Simulation summary

At the PBEsol level, the (100) surface of Fe₈Pt intermetallic [I4/mmm, tetragonal] (thickness t = 8.6 Å) shows an avg. NN distance r_NN of 2.409 angstrom, a slab thickness between the outermost nuclei of 7.079 angstrom and a shortest interatomic contact of 2.354 angstrom.
According to optPBE-vdW, the neutral point defect Fᵢ in BaCoO₈Se₂ [R3̄, rhombohedral] (36-atom host supercell, chemical potentials taken from the elemental phases) (remark: doubtful: it includes the strain energy of another functional's geometry) has an energy of formation of -0.3 eV.
At the HSE03 level, La₂PtSe (lanthanum platinum selenide) [R3̄m, rhombohedral] shows a density of states N(E) averaged over approximately E_F ± 0.2 eV of 0.500 states/eV per atom.
At the PBEsol+DMFT level, the (010) surface of ZrCoSi (zirconium cobalt silicide) [Pnma, orthorhombic] (thickness t = 7.6 Å) shows a long-time d-shell moment in the paramagnet (maximum over sites) of 0.288 μ_B, a largest unscreened (instantaneous) d-shell local moment of 1.450 μ_B and a quasiparticle mass enhancement factor m*/m_b of 1.248.
At the MACE-MPA-0 (machine-learned potential) level, Ti₃InN (titanium indium nitride) [C2/m, monoclinic] shows a volume of 15 A^3/atom.
At the SevenNet-l3i5 (machine-learned potential) level, La₄InGa₃O₁₂ (lanthanum indium gallium oxide) [P1̄, triclinic] shows an aggregate shear-wave velocity V_S of 3.078 km s⁻¹ and a θ_D from the mean sound velocity of 437.6 K.
According to WC, AuAgIn intermetallic [I4mm, tetragonal] (remark: doubtful: it includes the strain energy of another functional's geometry) has a formation enthalpy of -0.1 eV/atom.
According to LDA, the neutral point defect Cᵢ in Nb₁₃Au₃ intermetallic [Pmmm, orthorhombic] (32-site supercell) has a density of states N(E) averaged over approximately E_F ± 0.4 eV of 0.977 states/eV per atom.
At the HSE06 level, In₄Sn₅ intermetallic [C2/m, monoclinic] shows a computed VBM–CBM gap of 0.0 eV.
At the rVV10 level, the neutral point defect Cr_Ti in Ti₃CrTe₈ (titanium chromium telluride) [R3̄m, rhombohedral] (24-site supercell) shows a density of states N(E) averaged over approximately E_F ± 0.4 eV of 0.491 states/eV per atom, a spin polarization near the Fermi level of 21.98 %, a total spin magnetic moment of the cell of 7.692 μ_B and a max. atomic spin moment m_s of 2.784 μ_B.
According to PET-OMat-S (machine-learned potential), Fe₈Pt₂NiPd intermetallic [C2/m, monoclinic] has a G_H of 27.99 GPa, an E_VRH of 79.21 GPa, a maximum zone-centre phonon frequency ω_max of the modelled cell of 269.8 cm-1, an enthalpy of mixing ΔH_mix from the Cmmm end members Fe₄PtNi and Fe₄PtPd of 10.47 meV/atom, a ν (Hill average) of 0.415 and a polycrystalline longitudinal elastic wave velocity v_l of 4.229 km s⁻¹.
At the SCAN level, Sr₂CaP₄ (strontium calcium phosphide) [Fdd2, orthorhombic] shows an electron effective mass of 0.45 m_e.